First-principles data

As1 Pt1 S1 (Pmn21, no. 31) by DFT (PBEsol) -> resistivity ρ at 300 K 47.9 μΩ·cm
As1 In2 N1 (P3m1, no. 156), ε_biax = -3% in the (10-10) plane by DFT (r2SCAN) (remark: doubtful) -> resistivity ρ at 300 K 51.1 μΩ·cm